Simulation summary

LaSb2As3 (P-6m2) | PET-OMAD-S (machine-learned potential) | volume per atom: 26 Å³/atom